Simulation summary

We ran HSE06 on phosphorus at the sulfur position (PS) (4-fold site) in a sheet of HRhS2 (1 in 16) (remark: doubtful) and found that its E_vac − EF is 6.0 eV. When a neutral cadmium vacancy (VCd) (next to 3 S and 1 Te) in trigonal Cd3Mg3STe5 [No. 156] (48-atom cell, from the pure elements) is calculated with SevenNet-l3i5 (machine-learned potential), the energy of formation is 1.8 eV. When the (100) surface of GaP [P42/mnm] (13.3 Å film) is calculated with PBEsol, the surface energy per unit area is 0.6 J/m2. Experiment gives GaP (F-43m) a surface energy of 2.6 J/m² (single crystal, (100) face, indentation bend fracture). We ran rMS-RPBEl on a (100)-oriented monoclinic Ni4Pd surface [No. 12] (10.8 Å film) (remark: doubtful: it includes the strain energy of another functional's geometry) and found that its surface energy per unit area is 2.0 J/m2.